When β-brass (CuZn) (space group Pm-3m) is calculated with PBEsol, the density of states within about 0.2 eV of the Fermi level is 0.245 states/eV per atom and the mean Fermi velocity is 13.53 10⁵ m/s.
We ran PBE on the (1 1 0) face of ordered Hf0.5Ti0.5GeSi (space group F222) (6.5 Å film) and found that its density of states within about 0.2 eV of the Fermi level is 0.439 states/eV per atom.
When fcc lanthanum (space group Fm-3m) is calculated with RPBE, the density of states within about 0.2 eV of the Fermi level is 1.588 states/eV per atom and the mean Fermi velocity is 4.978 10⁵ m/s.
We ran PBEsol on the (1 0 0) face of Pd4ZnAl (space group Pmn21) (6.1 Å film) and found that its density of states within about 0.2 eV of the Fermi level is 0.442 states/eV per atom.
We ran r2SCAN on CrSi2 (chromium disilicide) (space group I4/mmm) (remark: doubtful) and found that its density of states within about 0.2 eV of the Fermi level is 0.058 states/eV per atom.
When PtSn4 (space group Ccce) is calculated with PBE, the density of states within about 0.2 eV of the Fermi level is 0.347 states/eV per atom.
When a (100) slab of Ba2PdO3 (about 10 Å thick, with Pb for the outermost Ba) is calculated with PBE, the density of states within about 0.2 eV of the Fermi level is 0.266 states/eV per atom.
We ran r2SCAN on a sheet of NbSeTe (space group P-3m1) (3 layers) and found that its density of states within about 0.2 eV of the Fermi level is 0.945 states/eV per atom.
We ran r2SCAN on ordered Ta0.5Nb0.5C (space group P4/mmm) and found that its density of states within about 0.2 eV of the Fermi level is 0.316 states/eV per atom and its mean Fermi velocity is 9.121 10⁵ m/s.
We ran PBEsol on the (0 1 0) face of ordered PtGe0.5Si0.5 (space group Pmc21) (12.0 Å film) (remark: doubtful) and found that its density of states within about 0.2 eV of the Fermi level is 0.429 states/eV per atom.
We ran r2SCAN on beta-molybdenum monoboride (space group Cmcm) and found that its density of states within about 0.2 eV of the Fermi level is 0.413 states/eV per atom and its mean Fermi velocity is 6.211 10⁵ m/s.
We ran PBEsol on TaNb2CN2 (space group Immm) and found that its density of states within about 0.2 eV of the Fermi level is 0.424 states/eV per atom.
We ran PBE on the (1 0 0) face of NbWO4 (space group I-4m2) (4.0 Å film) and found that its density of states within about 0.2 eV of the Fermi level is 0.449 states/eV per atom.
When the (010) surface of TiNbO4 (space group Cmmm) (3.4 Å film) is calculated with r2SCAN, the density of states within about 0.2 eV of the Fermi level is 0.374 states/eV per atom.
When the (1 1 0) face of NbRu2Al (space group Fm-3m) (4.3 Å film) is calculated with r2SCAN, the density of states within about 0.2 eV of the Fermi level is 0.694 states/eV per atom.
When the (1 1 0) face of Nb (niobium) (6.9 Å film) is calculated with PBE, the density of states within about 0.2 eV of the Fermi level is 1.264 states/eV per atom.
We ran PBE+SOC on rock-salt lanthanum monosulfide and found that its density of states within about 0.2 eV of the Fermi level is 0.564 states/eV per atom and its mean Fermi velocity is 6.982 10⁵ m/s.
We ran PBEsol on epsilon-Ag3Sn (space group Pmmn) and found that its density of states within about 0.2 eV of the Fermi level is 0.277 states/eV per atom.
We ran PBE on the (0 0 1) face of heideite (FeTi2S4) (15.8 Å film) and found that its density of states within about 0.2 eV of the Fermi level is 0.682 states/eV per atom, its spin polarisation near the Fermi level is -57.47 % and its largest spin moment on one atom is 2.683 μB.
When Si2CGe (space group R3m) is calculated with PBEsol, the density of states within about 0.2 eV of the Fermi level is 0.220 states/eV per atom.
We ran PBE on the (11-20) face of PdNi (space group R-3m) (6.7 Å film) and found that its density of states within about 0.2 eV of the Fermi level is 1.675 states/eV per atom, its spin polarisation near the Fermi level is -78.14 % and its largest spin moment on one atom is 0.927 μB.
When La2Sb (space group I4/mmm) is calculated with PBEsol, the density of states within about 0.2 eV of the Fermi level is 1.362 states/eV per atom.
When the (0 0 1) face of C49-titanium disilicide (3.6 Å film) is calculated with PBE (remark: doubtful), the density of states within about 0.2 eV of the Fermi level is 0.702 states/eV per atom.
When the (010) surface of SnSi2CGe2 (space group Imm2) (3.8 Å film) is calculated with PBEsol, the density of states within about 0.2 eV of the Fermi level is 0.411 states/eV per atom.
We ran LDA (VWN) on 1T-CrTe2 (space group P-3m1) and found that its density of states within about 0.2 eV of the Fermi level is 0.531 states/eV per atom, its mean Fermi velocity is 4.904 10⁵ m/s, its spin polarisation near the Fermi level is 53.08 % and its largest spin moment on one atom is 2.593 μB.
We ran PBEsol on a (110) film of NiAl (about 8 Å thick, with Ga for the outermost Al) and found that its density of states within about 0.2 eV of the Fermi level is 0.536 states/eV per atom.
When a (001) slab of Fe (iron) (about 7 Å thick, with Ti for the outermost Fe) is calculated with WC, the density of states within about 0.2 eV of the Fermi level is 1.215 states/eV per atom, the spin polarisation near the Fermi level is 19.39 % and the largest spin moment on one atom is 2.687 μB.
We ran PBEsol on Nb4C3 (space group R-3m) and found that its density of states within about 0.2 eV of the Fermi level is 0.389 states/eV per atom.
We ran PBE on the (0 0 1) face of tetragonal molybdenum dioxide (4.8 Å film) and found that its density of states within about 0.2 eV of the Fermi level is 0.348 states/eV per atom.
We ran PBE on MnP-type nickel monosilicide (space group Pnma) and found that its density of states within about 0.2 eV of the Fermi level is 0.261 states/eV per atom.
We ran PBE on NbW (space group P21/m) and found that its density of states within about 0.2 eV of the Fermi level is 0.675 states/eV per atom.
When an ultrathin sheet of Nb2W2MoS10 (space group Cm) (2 layers) is calculated with rVV10, the density of states within about 0.2 eV of the Fermi level is 0.384 states/eV per atom.